HSE06 on r²SCAN geometries run on amorphous 2:1:3 indium-gallium-zinc oxide, O atom (bonded to 1 In, 1 Ga and 1 Zn at 1.85 to 2.14 Å), sample 7, generated by quenching, no defect introduced (remark: such values missed their lab check; a learned potential made the glass) finished: ¹⁷O QCC (C_Q) = 4.42 MHz
r²SCAN run on a-Ga₂O₃, O atom (bonded to 2 Ga at 1.79 to 1.84 Å), sample 6, generated by quenching, no defect introduced (remark: such values missed their lab check; a learned potential made the glass) finished: ¹⁷O QCC (C_Q) = -5.94 MHz, quadrupole asymmetry parameter η = 0.83
r²SCAN run on amorphous In-Ga-Zn oxide (In:Ga:Zn = 1:4:1), O atom (bonded to 3 Ga; 3.77 Å from the defect) at interstitial H (charge +1; as a hydroxyl; nearest metals Ga at 2.4 Å, In at 2.8 Å, Ga at 2.8 Å, Ga at 3.0 Å and In at 3.1 Å) (remark: such values missed their lab check; a learned potential made the glass) finished: ¹⁷O QCC (C_Q) = 5.00 MHz, quadrupole asymmetry parameter η = 0.53
r²SCAN run on amorphous In-Ga-Zn oxide (In:Ga:Zn = 10:1:1), O atom (bonded to 4 In at 2.18 to 2.31 Å), defect-free, quenched sample 5 (remark: such values missed their lab check; a learned potential made the glass) finished: ¹⁷O QCC (C_Q) = 3.09 MHz, quadrupole asymmetry parameter η = 0.28
HSE06 on r²SCAN geometries run on amorphous Ga-Zn oxide (Ga:Zn = 1:1), O atom (of a hydroxyl; neighbours Ga at 1.83 Å (which has 4 O), Zn at 1.95 Å (4 O); H at 0.996 Å; 1.0 Å from the defect) at interstitial H (charge -1; as a hydroxyl; nearest metals Ga at 2.4 Å, Zn at 2.5 Å, Zn at 2.5 Å, Ga at 2.8 Å and Ga at 3.0 Å) (remark: such values missed their lab check; a learned potential made the glass; metals trap two of the electrons) finished: ¹⁷O QCC (C_Q) = 6.58 MHz, quadrupole asymmetry parameter η = 0.46
r²SCAN run on amorphous 3:2:1 indium-gallium-zinc oxide, O atom (bonded to 2 In and 1 Ga at 1.86 to 2.16 Å), sample 3, generated by quenching, no defect introduced (remark: such values missed their lab check; a learned potential made the glass) finished: ¹⁷O QCC (C_Q) = 4.94 MHz, quadrupole asymmetry parameter η = 0.85
HSE06 on r²SCAN geometries run on amorphous 4:2:3 indium-gallium-zinc oxide, O atom (bonded to 1 In and 3 Zn; 2.94 Å from the defect) at an O vacancy (charge 0; the missing O was bonded to 1 In, 1 Ga and 2 Zn; nearest metals Ga at 1.5 Å, Zn at 1.7 Å, Zn at 2.1 Å, In at 2.4 Å and Zn at 3.4 Å) (remark: such values missed their lab check; a learned potential made the glass) finished: ¹⁷O QCC (C_Q) = 2.16 MHz
HSE06 on r²SCAN geometries run on amorphous In-Zn oxide (In:Zn = 1:3), O atom (bonded to 4 Zn at 1.92 to 2.12 Å), defect-free, quenched sample 7 (remark: such values missed their lab check; a learned potential made the glass) finished: ¹⁷O QCC (C_Q) = 1.83 MHz
LAK on r²SCAN geometries run on amorphous gallium-zinc oxide (5:1 Ga:Zn), O atom (bonded to 2 Ga; to 2 Ga and 1 Zn without the defect; 1.48 Å from the defect) at interstitial H (charge -1; as a hydroxyl; nearest metals Zn at 2.5 Å, Ga at 2.5 Å, Ga at 2.6 Å, Ga at 2.6 Å and Ga at 2.8 Å) (remark: such values missed their lab check; a learned potential made the glass; metals trap two of the electrons) finished: ¹⁷O QCC (C_Q) = -4.96 MHz
r²SCAN run on amorphous indium-gallium oxide (1:5 In:Ga), O atom (bonded to 3 Ga; 2.46 Å from the defect) at interstitial H (charge -1; as H on metal; nearest metals Ga at 1.6 Å, Ga at 1.7 Å, Ga at 2.7 Å, Ga at 3.1 Å and Ga at 3.1 Å) (remark: such values missed their lab check; a learned potential made the glass; usually not the lowest form at this charge) finished: ¹⁷O QCC (C_Q) = 4.84 MHz, quadrupole asymmetry parameter η = 0.12
r²SCAN run on amorphous 4:1:1 indium-gallium-zinc oxide, O atom (bonded to 2 In and 1 Ga; 2.93 Å from the defect) at interstitial H (charge +1; as a hydroxyl; nearest metals In at 2.6 Å, In at 2.7 Å, In at 2.7 Å, In at 3.0 Å and In at 3.1 Å) (remark: such values missed their lab check; a learned potential made the glass) finished: ¹⁷O QCC (C_Q) = 5.61 MHz, quadrupole asymmetry parameter η = 0.21
HSE06 on r²SCAN geometries run on amorphous 1:2:1 indium-gallium-zinc oxide, O atom (bonded to 2 In and 1 Ga; 3.83 Å from the defect) at an O vacancy holding one H (charge +1; as H on metal; the missing O was bonded to 1 In and 2 Ga; nearest metals Ga at 1.9 Å, In at 2.1 Å, Ga at 2.4 Å, Zn at 2.8 Å and In at 3.6 Å) (remark: such values missed their lab check; a learned potential made the glass) finished: ¹⁷O QCC (C_Q) = 5.29 MHz
HSE06 on r²SCAN geometries run on amorphous Ga-Zn oxide (Ga:Zn = 2:1), O atom (of a hydroxyl; neighbours Ga at 1.84 Å (which has 4 O), Zn at 2.00 Å (4 O); H at 0.973 Å; 0.97 Å from the defect) at interstitial H (charge +1; as a hydroxyl; nearest metals Ga at 2.5 Å, Zn at 2.6 Å, Ga at 3.2 Å, Zn at 3.3 Å and Ga at 3.3 Å) (remark: such values missed their lab check; a learned potential made the glass; includes a lasting rearrangement of the glass; the sign means little, as η is near 1) finished: ¹⁷O QCC (C_Q) = 7.42 MHz, quadrupole asymmetry parameter η = 0.87
r²SCAN run on amorphous 5:1:3 indium-gallium-zinc oxide, O atom (bonded to 2 In and 2 Zn at 2.01 to 2.22 Å), sample 6, generated by quenching, no defect introduced (remark: such values missed their lab check; a learned potential made the glass) finished: ¹⁷O QCC (C_Q) = 2.47 MHz, quadrupole asymmetry parameter η = 0.36
r²SCAN run on amorphous indium-gallium oxide (3:1 In:Ga), O atom (bonded to 3 In at 2.03 to 2.08 Å), sample 8, generated by quenching, no defect introduced (remark: such values missed their lab check; a learned potential made the glass) finished: ¹⁷O QCC (C_Q) = 6.38 MHz, quadrupole asymmetry parameter η = 0.17
HSE06 on r²SCAN geometries run on amorphous In-Ga-Zn oxide (In:Ga:Zn = 2:1:2), O atom (bonded to 1 In and 3 Zn; 2.88 Å from the defect) at interstitial H (charge +1; as a hydroxyl; nearest metals Zn at 2.5 Å, Ga at 2.5 Å, Zn at 2.5 Å, In at 2.7 Å and In at 2.7 Å) (remark: such values missed their lab check; a learned potential made the glass; includes a lasting rearrangement of the glass) finished: ¹⁷O QCC (C_Q) = -2.39 MHz
r²SCAN run on amorphous indium-gallium oxide (1:2 In:Ga), O atom (bonded to 1 In and 2 Ga; 3.01 Å from the defect) at interstitial H (charge +1; as a hydroxyl; nearest metals Ga at 2.4 Å, Ga at 2.5 Å, In at 2.6 Å, Ga at 2.9 Å and In at 3.3 Å) (remark: such values missed their lab check; a learned potential made the glass; includes a lasting rearrangement of the glass) finished: ¹⁷O QCC (C_Q) = 5.07 MHz, quadrupole asymmetry parameter η = 0.74
LAK on r²SCAN geometries run on amorphous indium-zinc oxide (1:5 In:Zn), O atom (bonded to 4 Zn; 3.20 Å from the defect) at an O vacancy (charge +2; the missing O was bonded to 2 In and 2 Zn; nearest metals Zn at 2.0 Å, In at 2.4 Å, Zn at 2.6 Å, In at 2.9 Å and Zn at 3.3 Å) (remark: such values missed their lab check; a learned potential made the glass) finished: ¹⁷O QCC (C_Q) = -1.47 MHz
r²SCAN run on amorphous indium-zinc oxide (2:1 In:Zn), O atom (bonded to 2 In and 2 Zn; 2.52 Å from the defect) at an O vacancy holding one H (charge -1; as H on metal; the missing O was bonded to 3 In and 1 Zn; nearest metals In at 1.9 Å, In at 2.1 Å, In at 2.6 Å, Zn at 2.7 Å and In at 2.9 Å) (remark: such values missed their lab check; a learned potential made the glass; it may ionize in a larger cell; metals trap two of the electrons, and in HSE06 such forms are almost never as stable as charge +1) finished: ¹⁷O QCC (C_Q) = 3.02 MHz, quadrupole asymmetry parameter η = 0.36
HSE06 on r²SCAN geometries run on amorphous indium-gallium oxide (1:1 In:Ga), O atom (bonded to 2 In and 1 Ga at 1.85 to 2.16 Å), sample 7, generated by quenching, no defect introduced (remark: such values missed their lab check; a learned potential made the glass) finished: ¹⁷O QCC (C_Q) = 5.95 MHz
r²SCAN run on amorphous In-Zn oxide (In:Zn = 1:2), O atom (bonded to 1 In and 3 Zn; 3.32 Å from the defect) at an O vacancy with one H 2.6 Å away (charge -1; as H on metal; the missing O was bonded to 2 In and 1 Zn; the metals nearest to the vacant site are Zn at 1.7 Å, In at 1.7 Å, In at 1.9 Å, In at 3.2 Å and Zn at 3.7 Å) (remark: such values missed their lab check; a learned potential made the glass; metals trap two of the electrons, and in HSE06 such forms are almost never as stable as charge +1) finished: ¹⁷O QCC (C_Q) = -2.89 MHz, quadrupole asymmetry parameter η = 0.54
HSE06 on r²SCAN geometries run on amorphous 2:3:1 indium-gallium-zinc oxide, O atom (bonded to 2 In and 2 Ga; to 1 In and 2 Ga without the defect; 3.02 Å from the defect) at an O vacancy (charge +2; the missing O was bonded to 1 In and 2 Ga; nearest metals Ga at 1.9 Å, Ga at 2.3 Å, In at 2.5 Å, In at 3.0 Å and Ga at 3.2 Å) (remark: such values missed their lab check; a learned potential made the glass) finished: ¹⁷O QCC (C_Q) = -2.63 MHz
HSE06 on r²SCAN geometries run on amorphous 1:3:2 indium-gallium-zinc oxide, O atom (bonded to 2 Ga and 2 Zn; 2.59 Å from the defect) at interstitial H (charge +1; as a hydroxyl; nearest metals Ga at 2.3 Å, Zn at 2.4 Å, Zn at 2.5 Å, Zn at 2.7 Å and Ga at 2.9 Å) (remark: such values missed their lab check; a learned potential made the glass; includes a lasting rearrangement of the glass) finished: ¹⁷O QCC (C_Q) = 1.81 MHz
r²SCAN run on amorphous InGaZnO4 (cooled at 3 K/ps), O atom (bonded to 1 Ga and 2 Zn at 1.81 to 2.04 Å), defect-free, quenched sample 6 (remark: such values missed their lab check; a learned potential made the glass) finished: ¹⁷O QCC (C_Q) = -5.79 MHz, quadrupole asymmetry parameter η = 0.80
r²SCAN run on amorphous gallium-zinc oxide (1:2 Ga:Zn), O atom (bonded to 4 Zn; 3.05 Å from the defect) at an O vacancy (charge 0; the missing O was bonded to 4 Zn; nearest metals Zn at 1.4 Å, Zn at 1.4 Å, Zn at 1.7 Å, Zn at 3.1 Å and Zn at 3.4 Å) (remark: such values missed their lab check; a learned potential made the glass) finished: ¹⁷O QCC (C_Q) = 1.54 MHz, quadrupole asymmetry parameter η = 0.54
HSE06 on r²SCAN geometries run on amorphous In-Ga-Zn oxide (In:Ga:Zn = 1:1:2), O atom (bonded to 1 In, 1 Ga and 2 Zn; 2.70 Å from the defect) at an O vacancy (charge +2; the missing O was bonded to 2 In, 1 Ga and 1 Zn; nearest metals In at 2.3 Å, Zn at 2.5 Å, Ga at 2.8 Å, In at 2.8 Å and Ga at 3.0 Å) (remark: such values missed their lab check; a learned potential made the glass) finished: ¹⁷O QCC (C_Q) = -1.59 MHz
HSE06 on r²SCAN geometries run on a-In₂O₃, O atom (bonded to 4 In at 2.16 to 2.22 Å), sample 6, generated by quenching, no defect introduced (remark: such values missed their lab check; a learned potential made the glass) finished: ¹⁷O QCC (C_Q) = 1.90 MHz
r²SCAN run on amorphous 1:3:6 indium-gallium-zinc oxide, O atom (bonded to 2 Ga and 2 Zn; 3.03 Å from the defect) at an O vacancy (charge 0; the missing O was bonded to 2 Ga and 2 Zn; nearest metals Ga at 1.5 Å, Zn at 1.6 Å, Zn at 2.3 Å, Ga at 2.7 Å and Ga at 3.5 Å) (remark: such values missed their lab check; a learned potential made the glass) finished: ¹⁷O QCC (C_Q) = -2.45 MHz, quadrupole asymmetry parameter η = 0.34
LAK on r²SCAN geometries run on amorphous indium-gallium oxide (2:1 In:Ga), O atom (bonded to 2 In and 1 Ga; 3.05 Å from the defect) at interstitial H (charge +1; as a hydroxyl; nearest metals In at 2.5 Å, Ga at 2.6 Å, In at 2.6 Å, Ga at 2.8 Å and In at 2.8 Å) (remark: such values missed their lab check; a learned potential made the glass) finished: ¹⁷O QCC (C_Q) = 4.39 MHz
r²SCAN run on amorphous In-Ga-Zn oxide (In:Ga:Zn = 1:1:4), O atom (bonded to 1 Ga and 2 Zn; 2.84 Å from the defect) at an O vacancy holding one H (charge -1; as H on metal; the missing O was bonded to 1 In, 1 Ga and 2 Zn; nearest metals Ga at 1.9 Å, Zn at 2.1 Å, In at 2.4 Å, Zn at 2.6 Å and In at 3.3 Å) (remark: such values missed their lab check; a learned potential made the glass; it may ionize in a larger cell; metals trap two of the electrons, and in HSE06 such forms are almost never as stable as charge +1) finished: ¹⁷O QCC (C_Q) = 5.76 MHz, quadrupole asymmetry parameter η = 0.76
HSE06 on r²SCAN geometries run on amorphous gallium-zinc oxide (1:5 Ga:Zn), O atom (bonded to 4 Zn; 2.63 Å from the defect) at an O vacancy holding one H (charge -1; as H on metal; the missing O was bonded to 4 Zn; nearest metals Zn at 1.6 Å, Zn at 1.8 Å, Zn at 2.1 Å, Zn at 2.3 Å and Zn at 3.1 Å) (remark: such values missed their lab check; a learned potential made the glass; it may ionize in a larger cell; metals trap two of the electrons, and in HSE06 such forms are almost never as stable as charge +1) finished: ¹⁷O QCC (C_Q) = 2.54 MHz
HSE06 on r²SCAN geometries run on amorphous indium-zinc oxide (5:1 In:Zn), O atom (bonded to 3 In; 3.27 Å from the defect) at an O vacancy (charge +2; the missing O was bonded to 3 In; nearest metals In at 2.3 Å, In at 2.4 Å, In at 2.4 Å, In at 3.2 Å and In at 3.5 Å) (remark: such values missed their lab check; a learned potential made the glass) finished: ¹⁷O QCC (C_Q) = 5.42 MHz